| compound | case | method | remark | initial-state contribution to the O 1s binding energy shift from the average over O atoms in the defect-free film [eV] | initial-state O 1s core-level binding energy shift relative to the same atom in the defect-free structure [eV] |
|---|---|---|---|---|---|
| low-density a-InGaZnO4 model with ρ = 5.24 g·cm⁻³ | O atom (bonded to 2 In and 1 Ga; 3.54 Å from the defect) at an O vacancy holding two H (charge +2; as one H on metal and a hydroxyl; the missing O was bonded to 2 Ga and 2 Zn; nearest metals Ga at 1.8 Å, Ga at 1.9 Å, Zn at 2.6 Å, Zn at 3.4 Å and Zn at 3.6 Å) | r2SCAN meta-GGA | not checked against measurements; a learned potential made the glass; includes a lasting rearrangement of the glass; without the cell's charged background, about 0.2 eV higher per unit of positive charge; with the core hole its sign may differ | 0.23 | -0.03 |